DFT results

| compound | symmetry | system | theory | remark | result |
|---|---|---|---|---|---|
| clean (100)-oriented TiN surface | - | aniline adsorbed, A = 1.16 nm², P = 10 Pa | transition-state theory on rev-vdW-DF2//r²SCAN+rVV10 | not checked against measurements | lg θeq for molecular adsorption at 250 °C, with no reactions considered -3.1 |
| RhH(CO)2* dissociation to Rh(CO)2* + H* on the RhAl(110) surface exposing both Al and Rh | - | - | RPBE//rev-vdW-DF2 | - | activation energy from the adsorbed reactant 0.18 eV |
| the fcc Rh(111) / 7 atomic planes of Ta-terminated rock-salt TaN(111) / fcc Rh(111) junction | - | listed from the bottom up, matched at 4:3:4 surface cells, strained by up to 0.1%, each crystal's close-packed rows turned from the last one's by 30° then 30°, the two leads aligned | RPBE | the same calculation in r2SCAN missed its lab check; an idealized interface | Wad between the TaN and the upper Rh 5.12 J/m² |
| atomic aluminum overlayer on the molybdenum (110) surface | - | 1.12 nm² of surface per periodic cell | RPBE//rev-vdW-DF2 | not checked against measurements | average formation energy per adsorbate at a coverage of 0.9 nm⁻², relative to bulk Al -0.36 eV; average formation energy per adsorbate at a coverage of 10.7 nm⁻², relative to bulk Al -0.78 eV; average formation energy per adsorbate at a coverage of 12.5 nm⁻², relative to bulk Al -0.76 eV; average formation energy per adsorbate at a coverage of 14.3 nm⁻², relative to bulk Al -0.73 eV |
| L12 Al3Sc Σ5 (310)[001] STGB containing Mn substituted for Al | - | 1.89 solutes per nm² of boundary | LDA | - | magnetic moment at the Mn solute site 1.90 μ_B |
| the gas-phase dissociation CH2tBu⁺ (rearranged) → Me2C=CH2 + CH3⁺ | - | parent molecule: neopentyl radical | ωB97M-V//ωB97X-D3(BJ) | not checked against measurements | 0 K dissociation energy 4.20 eV |
| RhSi | P213 | free-standing 0.46 nm diameter [100] nanowire, 6 atoms per repeat, as Rh3Si3 | r2SCAN | partly reconstructed from the ideal cut | average bond length change upon relaxation from the ideal cut -3.9 %; maximum internuclear distance across the wire 2.3 Å |
| α-cristobalite SiO2(101) with an F coverage of 4.9 nm⁻² | - | ligand transfer F* + Al(CH3)3 → CH3* + AlF(CH3)2, which hands CH3 to a top Si atom (originally bonded to 3 O and 1 F), simulation cell with a 1.63 nm² cross-section parallel to the surface | transition-state theory on rev-vdW-DF2//r²SCAN+rVV10 | r2SCAN+rVV10 missed its lab check on barriers; a higher saddle may lie on the way | log10(rate/s⁻¹) per free site, from the gas at 1 Torr and 150 °C -3.9; log10(rate/s⁻¹) per free site, from the gas at 1 Torr and 250 °C -3.3; log10(rate/s⁻¹) per free site, from the gas at 1 Torr and 350 °C -2.8; log10 of the rate constant (s⁻¹) from the adsorbed state at 150 °C 4.0; log10 of the rate constant (s⁻¹) from the adsorbed state at 250 °C 5.4; log10 of the rate constant (s⁻¹) from the adsorbed state at 350 °C 6.3 |
| hydrogenated silicon nitride glass (SiN:H, H atomic fraction 20%) represented by Si44N62H26 | - | one N2 molecule | r²SCAN on r²SCAN+rVV10 geometries | not checked against measurements; the glass is a bond-switching model; for the intact gas, which may also react with the glass | median over 5 cells of the minimum solution energy (relative to the free gas, negative if bound) 0.40 eV |
| the aqueous cleavage of the Si-O bond of Si(OSiH3)3-OH (a cluster model of SiO2) by HF with H3O⁺ | - | 3 further explicit waters, etchant at 1 mol/L, its parts already together, associative path | LC-ωPBE-D3(BJ)/SMD//B3LYP-D4 | this method missed its lab check; in ωB97M-V/SMD it lies below a neighboring minimum, so is no barrier from that side | Gibbs energy ΔG of transition state 2 (transfer of hydrogen) relative to the infinitely separated reactants at 25 °C 45.0 kJ mol⁻¹ |
| gas-phase ion-pair formation e⁻ + SnMe3(OAc) → SnMe3⁺ + OAc⁻ + e⁻ | - | - | r²SCAN-D4//ωB97X-D3(BJ) | not checked against measurements | thermochemical reaction threshold ΔE(0 K) 7.30 eV |
| β-Si3N4 | - | interstitial O atom, isotropic average, with 1e20 neutral defects per cm³ | PBEsol (partly with r²SCAN force constants) + T-matrix and Boltzmann transport | the same calculation in r2SCAN missed its lab check; this method makes the pure crystal's conductivity far too high | lattice thermal conductivity (T = 300 K, boundary mean free path Λb = 20 nm) 19.1 W/(m K); lattice thermal conductivity (T = 300 K, boundary mean free path Λb = 100 nm) 40.2 W/(m K); lattice thermal conductivity (T = 300 K, boundary mean free path Λb = 1000 nm) 74.9 W/(m K) |
| hcp Ru(0001) / 7.3 C atoms per nm² / CsCl-type NiAl(110) junction | - | stack given from the bottom up, 13/7 in-plane cell matching, maximum strain 1.1%, parallel close-packed rows | PBEsol + Landauer transport | the same calculation in r2SCAN missed its lab check on sharp joins of pure metals; an idealized interface; a lower structure may exist | RA product 0.938 fΩ m²; mean electron reflection probability for incidence from the lower Ru 65.4 %; R̄ for electrons incident from the upper NiAl 43.7 %; areal Landauer conductance 0.5817 ×10¹⁵ S/m² |
| clean NiSi(010) surface (indexed in Pnma with b as the shortest axis) | - | Cl atom (in Cl2Ge; bonded to Ge) of reacted GeCl4 (split into Cl3Ge (on Ni and Si) and Cl (on Si)), surface coverage 0.89 nm⁻² | r²SCAN ΔSCF on r²SCAN+rVV10 geometries | its lab check passed, but had no case like this; the thin slab distorts; the surface is metastable, as it has a lower form; other products may be lower; a charge-transfer final state, so the main line may lie higher | chlorine 2p3/2 electron binding energy below the Fermi level after calibration against a single experimental peak 198.77 eV |
| cubic NiAl | No. 221 | unsupported (111) film with a thickness of 3.06 nm, made, 37 atomic planes, top and bottom surfaces terminated by aluminum | r2SCAN | this method missed its lab check on elements' work functions | WF 4.37 eV |
| isolated Se⁰–Te⁰ atom pair | - | lowest potential curve found, separated-atom asymptote set to zero | scalar-relativistic ωB97M-V | not checked against measurements | interatomic potential at 2.2 Å -2.761 eV |